Computed values

Calculations on tricarbonyl(trimethylenemethane)ruthenium adsorbed on a full inhibitor layer of ethanol (bound by EtOH + OH* → C2H5O* + H2O; 5.9 per nm²) on amorphous HfO2 with 6.7 OH per nm² (1.19 nm² cell) with HSE06-D3(BJ)//r²SCAN+rVV10 (remark: not checked against measurements; one patch of a glass that a learned potential made) yield a molecular adsorption energy (negative if bound) of -0.63 eV.